Compound  Space group  Method  Result
ordered Ta0.4Nb0.6C  R-3m, rhombohedral  LAK  electronic density of states near the Fermi level (within about 0.2 eV) 0.352 states/eV per atom
rock-salt HfN  -  MS2  electronic density of states near the Fermi level (within about 0.2 eV) 0.299 states/eV per atom; average vF 11.05 10⁵ m/s